Calculated properties

parallel bilayer of GaSe-type AlS on H-MoTe2 in AbA CaaC stacking, stacking sequence read from the bottom up, capital letters denote anions, lattice-matched by strain
functional: HSE06-D3(BJ) on r²SCAN+rVV10 geometries
remark: not checked against measurements
electrostatic potential step (vacuum above minus below): 62.0 mV